Relaxed structures from a DFT study of the gas-phase ligand exchange V(N(CH3)2)4 + SiH2Cl2 → V(N(CH3)2)3Cl + SiH2ClN(CH3)2

They can include metastable forms and fragments. Learned potentials proposed many of the starting structures.

The products' complex (8 C, 2 Cl, 26 H, 4 N, 1 Si and 1 V atoms, doublet), relaxed in ωB97X-D3(BJ):
42
pbc="F F F"
V -0.77 -0.01 0.932
C 0.984 2.11 1.273
H 1.109 1.516 2.194
H 0.424 3.031 1.525
H 1.995 2.406 0.94
N 0.303 1.327 0.255
C 0.047 2.076 -0.96
H -0.481 1.451 -1.693
H 0.994 2.416 -1.419
H -0.571 2.973 -0.764
C -1.797 1.06 3.383
H -1.561 2.12 3.596
H -0.966 0.435 3.743
H -2.696 0.791 3.969
N -2.023 0.832 1.966
C -3.088 1.649 1.418
H -3.195 1.465 0.338
H -2.888 2.728 1.563
H -4.055 1.421 1.905
C -0.994 -1.249 -1.576
H -1.466 -0.848 -2.493
H -0.986 -2.351 -1.65
H 0.052 -0.907 -1.537
N -1.71 -0.815 -0.388
C -3.042 -1.376 -0.269
H -3.515 -1.037 0.661
H -3.006 -2.48 -0.256
H -3.674 -1.068 -1.123
C 2.526 -1.329 -2.808
H 1.623 -1.792 -3.246
H 3.408 -1.867 -3.204
H 2.576 -0.287 -3.161
N 2.463 -1.368 -1.357
C 2.368 -2.713 -0.811
H 1.456 -3.212 -1.183
H 3.238 -3.337 -1.092
H 2.298 -2.674 0.285
Cl 5.295 -0.298 -0.51
Si 3.217 -0.139 -0.451
H 2.856 -0.247 0.971
H 2.936 1.169 -1.075
Cl 0.312 -1.57 2.108
